When a shorted capacitor of wurtzite Ga0.67Sc0.33N (0001) between Rh-ended RhAl(001) electrodes (8 cation planes thick, ordered alloy with zigzag chains of the rarer cation, CsCl-type RhAl strained to fit the film, abrupt single-domain model, at the interface that the polarization points away from) is calculated with r²SCAN+rVV10 (remark: not checked against measurements), the areal density of N(film)–Rh(electrode) contacts is 11.7 per nm², the shortest N(film)–Rh(electrode) distance is 2.02 Å, the interatomic distance averaged over N(film)···Rh(electrode) contacts is 2.12 Å, the areal density of Ga(film)–Rh(electrode) contacts is 10.6 per nm², the shortest Ga(film)–Rh(electrode) distance is 2.73 Å and the interatomic distance averaged over Ga(film)···Rh(electrode) contacts is 2.99 Å.